First-principles data

crystal, space group, functional, remark, direction-averaged hole mass mh (harmonic mean) [m_0]
MgSnZn2O4, Pmm2, vdW-DF2, doubtful, 0.843